Calculated properties

Task: estimate the GGA-PBEsol result for YScSb2 [P-3m1].
Answer: ΔHf -1.04 eV/atom

Task: estimate the HISS result for the (11-20) surface of SrAgBi [P63mc] (7.3 Å film) (remark: doubtful: it includes the strain energy of another functional's geometry).
Answer: surface formation energy 0.64 J/m2

Task: estimate the r²SCAN result for Y3Pt2Ni [P21/m].
Answer: lattice parameter a 5.531 Å, b-axis length 4.380 Å and c-axis lattice parameter 10.74 Å

Task: estimate the r2SCAN+SOC result for the (101) surface of Mg2Au3Bi [P4/mmm] (12.7 Å film).
Answer: work function φ 3.80 eV

Q: What does HSE06 give for SrCaNb2O6 [I-42m]?
A: The density of states N(E) averaged over approximately EF ± 0.2 eV is 0.243 states/eV per atom.

Q: What does TASK give for Si replacing P in monazite-type BiPO4 (25% Si doping)?
A: The total spin moment ms of the cell is 0.997 Bohr magnetons and the max. atomic spin moment ms is 0.210 Bohr magnetons.

Q: What does LDA give for Sb replacing S in 1T-VS2 (substituted fraction x = 1/18) (remark: doubtful)?
A: The total spin moment ms of the cell is 3.371 Bohr magnetons.

Q: What does SevenNet-l3i5 (machine-learned potential) give for ZrTiNi4Te6 [Pm] (remark: doubtful: it includes the strain energy of another functional's geometry)?
A: The mixing energy relative to TiNi2Te3 and ZrNi2Te3 in the P21/m structure is 2.467 meV/atom.

Task: estimate the r²SCAN result for Mg replacing Li in LiRuO3 [R-3c] (substituted fraction x = 1/8) (remark: doubtful: a missing or small moment may come from starting with too little spin, or none).
Answer: density of states N(E) averaged over approximately EF ± 0.4 eV 0.607 states/eV per atom

Task: estimate the LDA result for Mg replacing Ti in MnTiVSe4 [P1] (substituted fraction x = 1/4).
Answer: total spin moment ms of the cell 0.043 Bohr magnetons and max. atomic spin moment ms 4.246 Bohr magnetons

Q: What does r²SCAN give for a ScCoPdAl(110) slab [F-43m] (thickness t = 4.3 Å) (remark: doubtful)?
A: The work function φ is 3.69 eV.

Task: estimate the PET-MAD-S 1.6+D3(BJ) (machine-learned potential) result for Ac2S2Te [P-3m1].
Answer: lowest optical-branch frequency at the BZ center (negative for an imaginary mode) 54.89 cm-1

Q: What does GGA-PBEsol give for N replacing O (site 4 of 5) in NaNb3O8 [Pmmn] (substituted fraction x = 1/32)?
A: The total spin moment ms of the cell is 1 Bohr magnetons and the max. atomic spin moment ms is 0.613 Bohr magnetons.

Q: What does GGA-PBEsol give for Cd replacing Ag (next to 9 Ag and 5 Sc) in Sc2Ag3 [I4/mmm] (substituted fraction x = 1/15)?
A: The substitutional energy is 0.11 eV.

Task: estimate the MACE-MPA-0 (machine-learned potential) result for SrAuP [P-6m2].
Answer: atomic volume 23.4 Å^3/atom

Q: What does r²SCAN give for AgBiSTe [P4/nmm]?
A: The atomic volume is 25.9 Å^3/atom.

Q: What does GGA-PBEsol give for a UHg2(11-20) slab [P6/mmm] (thickness t = 7.6 Å)?
A: The average nearest-neighbor distance is 2.950 Å, the geometric slab thickness excluding atomic radii is 5.340 Å and the shortest interatomic distance is 2.950 Å.

Task: estimate the GGA-PBEsol result for Bi replacing Mn (8-fold site) in La3Mn2Sb3O14 [R-3m] (substituted fraction x = 1/4) (remark: doubtful: the moment doesn't fit the electron count, so bands are partly filled on this k-mesh).
Answer: total spin moment ms of the cell 14.91 Bohr magnetons and max. atomic spin moment ms 4.207 Bohr magnetons

Task: estimate the HISS result for a sheet of P2WO8.
Answer: computed maximum bandgap in the neighbourhood of the Fermi energy 3.517 eV and computed occupied-unoccupied gap 3.517 eV

Task: estimate the HSE06 result for Y2InSn2 [P4/mbm] (remark: doubtful: it includes the strain energy of another functional's geometry).
Answer: ΔHf -0.67 eV/atom

Task: estimate the r2SCAN+SOC result for the (001) surface of LaRhSn2 [Cmcm] (4.6 Å film) (remark: doubtful: it includes the strain energy of another functional's geometry).
Answer: surface formation energy 0.97 J/m2

Q: What does LAK give for Hf replacing In in MgInAlTe4 [I-4] (substituted fraction x = 1/5) (remark: doubtful: it includes the strain energy of another functional's geometry)?
A: The substitutional energy is 0.61 eV.

Task: estimate the LDA result for hcp Cu [P63/mmc] (under +1.5% of biaxial strain in the (0001) plane).
Answer: density of states N(E) averaged over approximately EF ± 0.4 eV 0.308 states/eV per atom

Q: What does HSE06 give for a (11-20) thin film of Hf4InC2Sb (roughly 8 angstroms thick, using the ordered phase's crystallographic axes)?
A: The computed VBM–CBM gap is 0.00 eV.

Task: estimate the optB88-vdW result for a Nb3Si2(100) slab [P4/mbm] (thickness t = 16.8 Å).
Answer: work function φ 4.61 eV

Q: What does GGA-PBEsol give for SrTaIr2Al [I-4m2] (remark: without LO-TO splitting)?
A: The highest Γ-point phonon frequency is 311 cm-1.

Task: estimate the HSEsol result for the (10-11) surface of MgCu2Se2 [R-3m] (10.0 Å film).
Answer: ionization potential (IP) 5.53 eV

Task: estimate the r2SCAN+D3(BJ)-ATM result for Rh3Al4 [R-3m].
Answer: atomic volume 14.5 Å^3/atom

Q: What does HSE06 give for a Zr2AuZn(110) slab [P4/mmm] (thickness t = 4.4 Å)?
A: The density of states N(E) averaged over approximately EF ± 0.2 eV is 1.223 states/eV per atom.

Task: estimate the r²SCAN result for an isolated sheet of TaGeTe4 [Cmc2_1] (2 layers thick).
Answer: work function φ 4.57 eV

Task: estimate the mBEEF result for the neutral O interstitial in In5AlN5As [P1] (supercell size: 24 atoms).
Answer: density of states N(E) averaged over approximately EF ± 0.4 eV 0.057 states/eV per atom

Q: What does PET-OMat-S (machine-learned potential) give for AgSb [P2_1/m] (remark: doubtful)?
A: The atomic volume is 23.2 Å^3/atom.